DFT results

According to HSE06, a Ge dangling bond (backed by two Si and one Ge) with added OH near the interface of SiO2 on relaxed Si0.25Ge0.75(001) (1.4 Å into the Si0.25Ge0.75 from interface 1) (remark: one site in one model; shallow levels aren't counted; a lower structure may be missing; its depth differs with its charge) has a thermodynamically stable charge state for all Fermi levels in the Si0.25Ge0.75 gap of 0.00 e.